Calculated properties

1. reconstructed bare β-Ga2O3(010), recoil ejection of Ga from the surface, PKA: Ga, 4 Ga-O bonds to the surface, depth 0.29 Å below the highest atom, recoil energy 15.52 eV at polar angle 25° from the outward normal, random unblocked azimuth, 1.37 nm² cell, 0 K, single MD trajectory: r²SCAN molecular dynamics kinetic energy of the Ga along the normal (at 82.35 fs) 3.69 eV, kinetic energy of the Ga along the normal (at 99.75 fs) 3.06 eV, kinetic energy of the Ga along the normal (at 118.31 fs) 2.60 eV, kinetic energy of the Ga along the normal (at 137.75 fs) 2.37 eV